Computed values

- CHOH adsorbed on Ru(0001) precovered with 5.9 CO per nm², 1.02 nm² cell: RPBE//rev-vdW-DF2 (remark: the same calculation in rev-vdW-DF2 missed its lab check on clean surfaces; an adsorbed state may be short-lived) formation energy relative to CH4(g), H2O(g) and H2(g) 2.21 eV
- adsorbed CH3CH2O on Mo(110) with preadsorbed Br at 5.3 atoms/nm², lateral cell area: 1.12 nm²: optB88-vdW//rev-vdW-DF2 (remark: the same calculation in rev-vdW-DF2 missed its lab check on clean surfaces; the layer rearranges into a higher form than its reference, and a lower one may exist) formation energy relative to CH4(g), H2O(g) and H2(g) 0.18 eV, adsorption energy difference from the bare surface (positive if weaker) 0.44 eV
- Rh(EtCp) adsorbed on Rh(111): RPBE//rev-vdW-DF2 (remark: the same calculation in rev-vdW-DF2 missed its lab check) formation energy w.r.t. Rh(s) + CH4(g) + H2(g) 7.77 eV
- single N-for-O substitution in an amorphous InGaZnO4 model obtained by cooling at 3 K ps⁻¹, n-type limit (EF at the CBM), chemical potentials set by ½N2 and ½O2, original first shell of the O site: Zn at 1.99 Å, In at 2.03 and 2.05 Å: DFT-HSE06 (remark: a learned potential made the glass; not checked against measurements, and a related check on crystals missed; a single hole may be bound too weakly; one site in one model) E_f (q = 0) 4.64 eV
- C2H5 adsorbed on Si-terminated CoSi2(111): r2SCAN+rVV10//rev-vdW-DF2 (remark: the same calculation in rev-vdW-DF2 missed its lab check) formation energy relative to CH4(g) and H2(g) 0.73 eV
- BHOC(CF3)(CHC(CF3)(O)) on Ir(111): RPBE//rev-vdW-DF2 (remark: the same calculation in rev-vdW-DF2 missed its lab check; some starts fell apart, so it may be short-lived) formation energy relative to BH3(g), H2O(g), CH4(g), HF(g) and H2(g) 10.15 eV
- Ni/Si-terminated NiSi(111) with adsorbed cyclo-C(CH2CH3)(Si)CHCHCHCH: optB88-vdW//rev-vdW-DF2 (remark: the same calculation in rev-vdW-DF2 missed its lab check) formation energy relative to CH4(g), SiH4(g) and H2(g) 5.38 eV
- Ti(CH2) adsorbate on (021)-oriented C49 TiSi2 terminated by its Si plane (lattice constants a < c < b): RPBE//rev-vdW-DF2 (remark: the same calculation in rev-vdW-DF2 missed its lab check) formation energy w.r.t. Ti(s) + CH4(g) + H2(g) 0.65 eV
- CH adsorbed on the Si-terminated (112) surface of tetragonal MoSi2 precovered with Si at 7.3 nm⁻², lateral cell area: 1.24 nm²: optB88-vdW//rev-vdW-DF2 (remark: the same calculation in rev-vdW-DF2 missed its lab check on clean surfaces; the search may have missed a lower arrangement of the layer) formation energy relative to CH4(g) and H2(g) 1.08 eV
- adsorbed IrI on Al/Ir-terminated IrAl(110): RPBE//rev-vdW-DF2 (remark: the same calculation in rev-vdW-DF2 missed its lab check) formation energy w.r.t. Ir(s) + HI(g) + H2(g) -0.13 eV
- atomic Al adsorbed on Al-terminated θ-CuAl2(001) precovered with 2.7 dmap per nm², 1.83 nm² cell, dmap: 1-dimethylamino-2-propoxide: r2SCAN+rVV10//rev-vdW-DF2 (remark: the same calculation in rev-vdW-DF2 missed its lab check on clean surfaces; the surface itself rearranges; the search may have missed a lower arrangement of the layer) formation energy relative to Al(s) 0.37 eV
- Al(C2H5)2Cp adsorbed on Al-terminated Al3Ta(110): RPBE//rev-vdW-DF2 (remark: the same calculation in rev-vdW-DF2 missed its lab check; some starts fell apart, so it may be short-lived) formation energy (against Al(C2H5)2Cp(g)) 0.39 eV, formation energy w.r.t. Al(s) + CH4(g) + H2(g) 10.13 eV
- O2 molecule at an interstitial site in amorphous InGaZnO with an In:Ga:Zn ratio of 3:1:1, relative to O2 gas with EF at the conduction band minimum, for a void-adjacent site whose q = 0 configuration is triplet O2 with neither O metal-bound: DD-PBE0 (remark: a learned potential made the glass; not checked against measurements, and a related check on crystals missed; without dispersion; one site in one model) E_f (q = 0) 1.08 eV, E_f (q = -1) 0.05 eV, E_f (q = -2) -0.41 eV